{"formula": "MgSe2O5 (magnesium diselenite)", "sg": "Pbcn", "case": "In_Se defect, 1 out of 8", "xc": "GGA-PBE", "remark": "doubtful: it includes the strain energy of another functional's geometry", "substitutional energy [eV]": 0.4}
{"formula": "β-GaS", "sg": "P63/mmc", "case": "sheet, 4 layers", "xc": "r2SCAN+D3(BJ)", "E_vac − E_CBM [eV]": 4.0}
{"formula": "beta-GaSe", "sg": "P63/mmc", "case": "sheet, 2 layers", "xc": "LDA", "ionization potential (IP) [eV]": 5.7, "measured": "GaSe (phase not stated): ionisation energy 5.4 eV"}
{"formula": "ordered W0.5Mo0.5Se2", "sg": "C2/m", "xc": "PBE+D3(BJ)", "formation enthalpy [eV atom⁻¹]": -0.6}